compound	case	method	remark	⁷¹Ga quadrupole coupling constant (C_Q) [MHz]
amorphous InGaZnO4	Ga atom (bonded to 4 O; 2.17 Å from the defect) at an O vacancy (charge +2; the missing O was bonded to 2 Ga and 1 Zn; nearest metals Zn at 1.8 Å, Ga at 2.2 Å, Ga at 2.3 Å, Zn at 2.9 Å and Zn at 3.4 Å)	LAK on r2SCAN geometries	such values missed their lab check; a learned potential made the glass	8.1